First-principles data

1. HfWSi (hafnium tungsten silicide) (Pnma, no. 62): r²SCAN volume 16 Å³ per atom